Simulation summary

InGaZnO$_{4}$ (amorphous), O atom (bonded to 3 In and 1 Ga; to 2 In and 1 Ga without the defect; 3.15 Å from the defect) at interstitial H (charge -1; as H on metal; nearest metals Zn at 1.8 Å, In at 1.8 Å, In at 2.6 Å, In at 3.2 Å and Ga at 3.3 Å) by r2SCAN (remark: such values missed their lab check; a learned potential made the glass; usually not the lowest form at this charge; includes a lasting rearrangement of the glass) => quadrupole coupling C_Q of ¹⁷O 2.63 MHz, field-gradient asymmetry η 0.60